Formula & Symmetry & Case & Functional & Remark & Specific surface energy [J m-2] \\
\hline
Hg$_{4}$TeS$_{3}$(010) & Pmn2$_{1}$ & - & r2SCAN+rVV10 & - & 0.3 \\
Ni$_{3}$Zn$_{2}$Si(103) & P4/mmm & no spin & r2SCAN & - & 1.5 \\
MgMo$_{9}$Zn$_{7}$Al$_{18}$Ge(302) & P1 & - & r2SCAN & - & 1.7 \\
Li$_{10}$BaLa$_{4}$Al$_{4}$SiO$_{20}$(20$\bar{1}$) & Cm & - & r2SCAN & may be polar & 1.2 \\
Be2TeSe & Pmc21 & (100) surface & r2SCAN+rVV10 & - & 0.5 \\
Lu12Zr11PO41N & Cm & (30-1) surface & r2SCAN & - & 1.2 \\
LuZrF$_{7}$(001) & P2$_{1}$ & - & r2SCAN & - & 0.3 \\
Ni$_{13}$Pd$_{3}$B(0001) & R$\bar{3}$m & - & r2SCAN & - & 2.0 \\
Cs3CaH5 & Immm & (010) surface & r2SCAN+rVV10 & - & 0.3 \\
Zr$_{2}$Sn(112) & Pnma & - & r2SCAN & - & 1.4 \\
Ba$_{2}$Cu$_{2}$Te(10$\bar{1}$1) & R$\bar{3}$m & - & r2SCAN & perhaps lowered by a distortion & 0.6 \\
AcNi$_{2}$B$_{2}$(103) & I4/mmm & no spin & PBEsol & - & 1.5 \\